Computed values

crystal & space group & system & functional & result \\
\hline
lithium iron cobalt oxide Li$_{2}$FeCoO$_{4}$ & I$\bar{4}$m2, #119 & - & DFT (PBEsol) & mean atomic volume 8 Å³ per atom \\
strontium calcium titanium oxide SrCaTi$_{2}$O$_{6}$ & P4/mmm, #123 & on the lattice of SrCaZr2O6 & LDA+U & theoretical smallest direct gap 1.983 eV \\